Calculated properties

Within PBEsol ΔSCF on r2SCAN+rVV10 geometries, a surface Mo atom (bonded to 10 Mo, and to Cl of the adsorbate; level with the adsorbate-free surface's top heavy atom; one of 2 alike) beside intact adsorbed AlMeCl2 on Mo(110) (clean surface) (surface concentration Γ = 0.89 nm⁻²) (remark: its lab check passed, but had no case like this; at best metastable, as a reacted form is lower) is found to have a core-level Mo 3d5/2 binding energy (from the Fermi level, calibrated to one measured line) of 227.74 eV and a core-level Mo 3d5/2 binding-energy shift (relative to the substrate's own line) of -0.15 eV.